With DFT-r2SCAN, we obtain for h-BN-like Al₀.₆₇Sc₀.₃₃N with 8.33% B substitution on the cation sublattice, layers constrained to be planar (in-plane cell vectors of the wurtzite phase's (0001) plane scaled by -1% biaxial strain, one special quasi-random Al₂₈Sc₁₆B₄N₄₈ cell) (remark: not checked against measurements) an energy relative to the wurtzite film of 235.2 meV per formula unit.
With DFT-r2SCAN, we obtain for layered hexagonal (held flat) GaN with Sc on 25% of the cation sites (clamped to the wurtzite phase's (0001) plane at +3% biaxial strain, one quasi-random Ga36Sc12N48 cell) (remark: not checked against measurements) an energy relative to the wurtzite film of 245.4 meV per formula unit.
Calculations on h-BN-like Al₀.₆₇Sc₀.₃₃N with 16.7% La substitution on the cation sublattice, layers constrained to be planar (in-plane cell vectors of the wurtzite phase's (0001) plane scaled by +2% biaxial strain, one special quasi-random Al₂₄Sc₁₆La₈N₄₈ cell) with r2SCAN+rVV10 (remark: not checked against measurements) yield an energy relative to the wurtzite film of 176.7 meV per formula unit.
With DFT-r2SCAN, we obtain for h-BN-like GaN with 33.3% Y substitution on the cation sublattice, layers constrained to be planar (in-plane cell vectors of the wurtzite phase's (0001) plane scaled by +2% biaxial strain, one special quasi-random Ga₃₂Y₁₆N₄₈ cell) (remark: not checked against measurements) an energy relative to the wurtzite film of 256.3 meV per formula unit.
With DFT-r2SCAN, we obtain for layered hexagonal (held flat) AlN with Gd on 33.3% of the cation sites (clamped to the wurtzite phase's (0001) plane at -2% biaxial strain, one quasi-random Al32Gd16N48 cell) (remark: not checked against measurements) an energy relative to the wurtzite film of 458.3 meV per formula unit.
Calculations on h-BN-like GaN with 16.7% Gd substitution on the cation sublattice, layers constrained to be planar (in-plane cell vectors of the wurtzite phase's (0001) plane scaled by -1% biaxial strain, one special quasi-random Ga₄₀Gd₈N₄₈ cell) with HSE06 on r2SCAN+rVV10 geometries (remark: not checked against measurements) yield an energy relative to the wurtzite film of 494.8 meV per formula unit.
Calculations on h-BN-like Al₀.₇₅Sc₀.₂₅N with 8.33% Ga substitution on the cation sublattice, layers constrained to be planar (in-plane cell vectors of the wurtzite phase's (0001) plane scaled by 0% biaxial strain, one special quasi-random Al₃₂Sc₁₂Ga₄N₄₈ cell) with DFT-PBEsol (remark: not checked against measurements) yield an energy relative to the wurtzite film of 267.4 meV per formula unit.